Simulation summary

α-cristobalite SiO2(101) surface with 4.9 single silanol groups per nm², band of the O-H stretch of OH bonded to Si (one mode per cell) at the reacting site after the step O-HfCl3* + H2O → O-HfCl2(OH)* + HCl (earlier: HfCl4 binds at O-H and loses Cl as HCl), cell area 1.6 nm² by PBEsol (remark: the product may have lower forms) => mean internuclear distance r of the bonds taking part in the stretch 0.975 Å